compound; symmetry; case; functional; remark; result
ordered LaIn0.5Al0.5; Fm-3m; -; DFT-LDA; -; E_f -0.43 eV/atom
Sc2PN; P4/mmm; -; DFT-LDA; doubtful: the cell and its end members may not have kept one structure; enthalpy of mixing ΔH_mix from the Fm-3m end members ScN and ScP 410.4 meV/atom
In2AsAlSb4; Pm; -; DFT-LDA; -; lowest zone-centre optic mode frequency (negative when imaginary) 28.69 cm-1
CaAsPN4; Cc; -; PET-MAD-S 1.6 (machine-learned potential); -; atomic volume 12.6 Å³ per atom
CaSi2; P4332; -; GGA-PBEsol; -; bulk modulus B0 68 GPa
WAl; P-1; -; HSE; -; calculated band gap Eg 0.00 eV
BaMgAu2Ga; I-4m2; -; GGA-PBEsol; -; atomic volume 23.3 Å³ per atom
CrMn2Si; Fm-3m; -; GGA-PBEsol; -; lowest zone-centre optic mode frequency (negative when imaginary) 177.7 cm-1
Nb2WMo4; R3m; -; HSE; doubtful: it includes the strain energy of another functional's geometry; E_f -0.10 eV/atom
ordered Mg0.2Cd0.8Te0.4Se0.6; P1; fixed MgZn4Te2Se3 cell; GGA-PBEsol; -; calculated minimum direct energy gap 1.173 eV
Zr2MoAu; Fm-3m; -; BEEF-vdW; without LO-TO splitting; ω_max(Γ) 183 cm-1
ZrTa3Si4Te4; I4mm; -; r2SCAN+D3(BJ); -; atomic volume 21.2 Å³ per atom
Ra2LaMoO6; Fm-3m; -; PBEsol+SOC; -; electronic density of states near the Fermi level (within about 0.2 eV) 0.375 states/eV per atom
Nb6InSn; Pm-3; -2% [001] uniaxial strain; HSE; -; electronic density of states near the Fermi level (within about 0.2 eV) 1.010 states/eV per atom
HfS; P63/mmc; -; HSE; -; "electronic density of states near the Fermi level (within about 0.2 eV) 0.276 states/eV per atom; ⟨vF⟩ 5.132 10⁵ m/s"
ScHfMo4; F-43m; external pressure of 10 GPa; HSE; -; atomic volume 17.0 Å³ per atom
ordered AlP0.2As0.8; I-4m2; -; r²SCAN; doubtful; me* 0.32 m_0
Cs2MgH4; I4/mmm; -1.6% uniaxial strain along [100]; r²SCAN; without LO-TO splitting; ω_max(Γ) 1048 cm-1
MgCd2O3; Cc; -; HSE; doubtful: it includes the strain energy of another functional's geometry; E_f -1.57 eV/atom
Mg2PtZn; P63/mmc; -; r2SCAN+D3(BJ)-ATM; -; electronic density of states near the Fermi level (within about 0.2 eV) 0.426 states/eV per atom
Ga3P2As; I-4m2; biaxial ε∥ = -2%, (001) plane; GGA-PBEsol; without LO-TO splitting; ω_max(Γ) 375 cm-1
YRh2NiB; P4/mmm; -; HSE; without LO-TO splitting; ω_max(Γ) 500 cm-1
TiFe4Pd; F-43m; on the lattice of ZrFe4Pd; r²SCAN; doubtful; "electronic density of states near the Fermi level (within about 0.2 eV) 0.805 states/eV per atom; degree of spin polarisation around EF -70.84 %; largest on-site spin moment 2.803 μ_B"
Cs2SnHgBr6; R-3; ε_biax = +3.6% in the (0001) plane, all other strains zero; HISS; -; calculated minimum direct energy gap 2.065 eV